First-principles data

CaPd<sub>2</sub>As<sub>2</sub> (I4/mmm, #139) by r2SCAN meta-GGA → unscreened plasma frequency ω<sub>p</sub> from the r²SCAN functional 4.96 eV, r2SCAN resistivity of a square wire of width 8 nm at 300 K 26.7 micro-ohm cm, ρ<sub>ph</sub>(77 K) from Ziman's resistivity formula 5.52 micro-ohm cm, r2SCAN phonon-limited TCR at 300 K 0.35 % per K, r2SCAN Drude scattering time τ at 300 K 7.5 fs, resistivity anisotropy ρ<sub>max</sub>/ρ<sub>min</sub> (r2SCAN) 2.35
Zr<sub>2</sub>N (P4<sub>2</sub>/mnm, #136) by r2SCAN meta-GGA → unscreened plasma frequency ω<sub>p</sub> from the r²SCAN functional 3.98 eV, r2SCAN resistivity of a square wire of width 8 nm at 300 K 22.3 micro-ohm cm, phonon contribution to the resistivity at 77 K (Ziman formula, r2SCAN meta-GGA) 2.71 micro-ohm cm, r2SCAN phonon-limited TCR at 300 K 0.42 % per K, r2SCAN Drude scattering time τ at 300 K 11.2 fs, resistivity anisotropy ρ<sub>max</sub>/ρ<sub>min</sub> 2.82
Li<sub>2</sub>PdAl (F-43m, #216) by r2SCAN meta-GGA → unscreened plasma frequency ω<sub>p</sub> from the r²SCAN functional 7.62 eV, r2SCAN resistivity of a square wire of width 8 nm at 300 K 18.9 micro-ohm cm, phonon contribution to the resistivity at 77 K (Ziman formula, r2SCAN meta-GGA) 1.05 micro-ohm cm, r2SCAN phonon-limited TCR at 300 K 0.39 % per K, r2SCAN Drude scattering time τ at 300 K 11.0 fs, resistivity anisotropy ρ<sub>max</sub>/ρ<sub>min</sub> (r2SCAN) 1
LaRuSi (P4/nmm, #129) by r2SCAN meta-GGA → unscreened plasma frequency ω<sub>p</sub> from the r²SCAN functional 3.53 eV, r2SCAN resistivity of a square wire of width 8 nm at 300 K 55.3 micro-ohm cm, phonon contribution to the resistivity at 77 K (Ziman formula, r2SCAN meta-GGA) 9.90 micro-ohm cm, r2SCAN phonon-limited TCR at 300 K 0.36 % per K, r2SCAN Drude scattering time τ at 300 K 7.3 fs, resistivity anisotropy ρ<sub>max</sub>/ρ<sub>min</sub> 1.34
IrAl<sub>3</sub> (P6<sub>3</sub>/mmc, #194) by r2SCAN meta-GGA → unscreened plasma frequency ω<sub>p</sub> from the r²SCAN functional 3.42 eV, r2SCAN resistivity of a square wire of width 8 nm at 300 K 74.3 micro-ohm cm, phonon contribution to the resistivity at 77 K (Ziman formula, r2SCAN meta-GGA) 4.14 micro-ohm cm, r2SCAN phonon-limited TCR at 300 K 0.37 % per K, r2SCAN Drude scattering time τ at 300 K 16.2 fs, resistivity anisotropy ρ<sub>max</sub>/ρ<sub>min</sub> (r2SCAN) 1.31
ThB<sub>6</sub> (Pm-3m, #221) by r2SCAN meta-GGA → unscreened plasma frequency ω<sub>p</sub> from the r²SCAN functional 6.59 eV, r2SCAN resistivity of a square wire of width 8 nm at 300 K 20.4 micro-ohm cm, phonon contribution to the resistivity at 77 K (Ziman formula, r2SCAN meta-GGA) 0.91 micro-ohm cm, r2SCAN phonon-limited TCR at 300 K 0.48 % per K, Drude transport lifetime τ<sub>tr</sub> at T = 300 K 16.9 fs, resistivity anisotropy ρ<sub>max</sub>/ρ<sub>min</sub> (r2SCAN) 1
Li2AuIn2 (I41/amd) by r2SCAN meta-GGA → unscreened plasma frequency ω<sub>p</sub> from the r²SCAN functional 6.33 eV, r2SCAN resistivity of a square wire of width 8 nm at 300 K 26.1 micro-ohm cm, phonon contribution to the resistivity at 77 K (Ziman formula, r2SCAN meta-GGA) 3.16 micro-ohm cm, r2SCAN phonon-limited TCR at 300 K 0.35 % per K, r2SCAN Drude scattering time τ at 300 K 7.7 fs, resistivity anisotropy ρ<sub>max</sub>/ρ<sub>min</sub> 1.51
LiNiSb<sub>2</sub> (P-3m1, #164) by r2SCAN meta-GGA → unscreened plasma frequency ω<sub>p</sub> from the r²SCAN functional 5.09 eV, r2SCAN resistivity of a square wire of width 8 nm at 300 K 26.7 micro-ohm cm, phonon contribution to the resistivity at 77 K (Ziman formula, r2SCAN meta-GGA) 2.60 micro-ohm cm, r2SCAN phonon-limited TCR at 300 K 0.36 % per K, r2SCAN Drude scattering time τ at 300 K 13.2 fs, resistivity anisotropy ρ<sub>max</sub>/ρ<sub>min</sub> (r2SCAN) 2.63